DFT results

| Crystal | Symmetry | System | Functional | Remark | Result |
|---|---|---|---|---|---|
| Ag3Te2 | P-421m | - | HSE03 | - | density of states within about 0.2 eV of the Fermi level 0.661 states/eV per atom |
| Nb2Ni (100) | I4/mcm, #140 | 6.2 Å film | GGA-PBEsol | - | density of states within about 0.2 eV of the Fermi level 1.473 states/eV per atom |
| EuHg3 | - | thin (0001)-oriented layer, about 8 Å thick, with Cd for the outermost Eu | r²SCAN | doubtful | density of states within about 0.2 eV of the Fermi level 0.469 states/eV per atom |
| Sc6C2Bi3 | I4/mmm | (101) surface, 13.0 Å film | HSE12s | - | density of states within about 0.2 eV of the Fermi level 0.410 states/eV per atom |
| HfZrAg | P4/mmm, #123 | - | r²SCAN | - | density of states within about 0.2 eV of the Fermi level 0.439 states/eV per atom |
| Zr3TaC2N2 (11-20) | R-3m, #166 | 8.0 Å film | r2SCAN+SOC | - | density of states within about 0.2 eV of the Fermi level 0.386 states/eV per atom |
| Ba2IrPdIn4 | Amm2, #38 | - | r²SCAN | - | density of states within about 0.2 eV of the Fermi level 0.438 states/eV per atom |
| Mg3VRh4 | P4/mmm | (110) surface, 6.5 Å film | GGA-PBEsol | - | density of states within about 0.2 eV of the Fermi level 0.841 states/eV per atom; largest spin moment on one atom 0.000 μB |
| Hf5NbIn2 | I4/mmm | (100) surface, 4.3 Å film | HSE | - | density of states within about 0.2 eV of the Fermi level 0.817 states/eV per atom |
| Pd2Au5Ag2 | - | (001) film, about 8 Å thick (on the ordered crystal's own axes), with Cu for the outermost Au | GGA-PBEsol | doubtful | density of states within about 0.2 eV of the Fermi level 0.286 states/eV per atom |
| VRu3 | - | thin (111)-oriented layer, about 9 Å thick, with Ir for the outermost Ru | MS-B86bl | doubtful | density of states within about 0.2 eV of the Fermi level 1.036 states/eV per atom |
| MgPd8 (100) | I4/mmm, #139 | 12.4 Å film | GGA-PBEsol | - | density of states within about 0.2 eV of the Fermi level 1.411 states/eV per atom |
| AuAg3In (11-20) | R3m, #160 | 5.9 Å film | HSE | - | density of states within about 0.2 eV of the Fermi level 0.288 states/eV per atom |
| MgAuSb | F-43m | (110) surface, 13.7 Å film | v2-sregTM | - | density of states within about 0.2 eV of the Fermi level 0.197 states/eV per atom |
| AgSn5 | Cmmm, #65 | - | GGA-PBEsol | doubtful: it relaxed to a cell whose proportions differ from the given one's by over 8% | density of states within about 0.2 eV of the Fermi level 0.487 states/eV per atom |
| WTi2VC4 | - | thin (11-20)-oriented layer, about 8 Å thick | SOGGA | - | density of states within about 0.2 eV of the Fermi level 0.408 states/eV per atom |